Calculated properties

[r2SCAN] rhombohedral intermetallic Hf3Ni8Cu (R3m, rhombohedral): volume per atom = 12.8 Å³/atom
[r2SCAN] Am6ZrO12 (R-3): volume per atom = 14.6 Å³/atom
[r2SCAN] FePd3Cu2 (P4/mmm): volume per atom = 13.4 Å³/atom
[r2SCAN+rVV10] rhombohedral K3Pm3ZrS8 (potassium promethium zirconium sulfide) (R-3m, rhombohedral): volume per atom = 27.8 Å³/atom
[r2SCAN] Zr2Cr4Ga3C3 (C2/c): volume per atom = 12.7 Å³/atom
[r2SCAN] Ba2Ag6Zn3 (P-62m): volume per atom = 23.3 Å³/atom
[r2SCAN+U] cubic Sr2CoZrO6 (strontium cobalt zirconium oxide) (Fm-3m, cubic): volume per atom = 12.2 Å³/atom
[r2SCAN+rVV10] C12H12Cl4N10Zn (P-1): volume per atom = 11.9 Å³/atom
[r2SCAN+rVV10] orthorhombic intermetallic Ca4Ru (Ibam, orthorhombic): volume per atom = 33.6 Å³/atom
[r2SCAN] MgHfNi2 (P4/mmm): volume per atom = 15.2 Å³/atom
[r2SCAN+rVV10] rhombohedral Ag3RuCl8 (silver ruthenium chloride) (R-3m, rhombohedral): volume per atom = 23.5 Å³/atom
[r2SCAN] hexagonal intermetallic CrRh2 (P6_3/mmc, hexagonal): volume per atom = 13.5 Å³/atom